Simulation summary

At the PBE level, hexagonal Na$_6$SbBi (P-6m2, No. 187) (+1% uniaxial strain along [1-100]) shows a unit cell dimension a of 5.460 Å, a unit-cell edge length c of 9.647 Å, a crystal density of 3.147 g/cm^3, a ⟨d$_{NN}$⟩ of 3.159 Å, a minimum first-shell coordination distance d$_{min}$ of Na of 3.136 Å and a maximum distance from Na to its first-shell neighbors of 3.579 Å.
According to LDA, cubic aluminum phosphide has a unit cell dimension a of 5.433 Å, a crystal density of 2.401 g/cm^3 and a ⟨d$_{NN}$⟩ of 2.352 Å. As measured, it has a = 5.451 Å (cubic) and a density of 2.4 g/cm³ (cubic, 300 K).
At the PBEsol level, monoclinic LiGaSiO$_4$ (C2/m, No. 12) shows a unit cell dimension a of 9.825 Å, a b lattice parameter of 5.648 Å, a unit-cell edge length c of 4.770 Å, a crystal density of 4.234 g/cm^3, a ⟨d$_{NN}$⟩ of 1.737 Å and a conventional unit cell angle β of 90.34 °.
According to PBE, monoclinic CuZr (Cm, No. 8) (-3% biaxial strain in the (010) plane) has a unit cell dimension a of 6.344 Å, a b lattice parameter of 8.534 Å, a unit-cell edge length c of 5.198 Å, a crystal density of 7.532 g/cm^3, a ⟨d$_{NN}$⟩ of 2.656 Å and a minimum first-shell coordination distance d$_{min}$ of Cu of 2.594 Å. In the lab, unstrained CuZr (amorphous, metallic glass) shows a density of 7.33 g/cm³.